Calculated properties

## α-cristobalite SiO2(101) slab bearing 4.9 single silanols (≡Si-OH) per square nanometer of surface, band of the bend of CH bonded to two C and Zr (the 5th highest in wavenumber of 6 such; 2 modes per cell) at the reacting site after the step O-SiMe3* + ZrCp(NMe2)3 → O-Zr(C5H5)(NMe2)2* + SiMe3(NMe2) (earlier: SiMe3(NMe2) binds at O-H and loses NMe2 as HNMe2), 1.6 nm² surface cell
r2SCAN+rVV10 results
remark: such values missed their lab check in r2SCAN+rVV10; the product may have lower forms
lowest harmonic normal-mode frequency within the band: 905 cm-1
ω_harm (highest mode of the band): 914 cm-1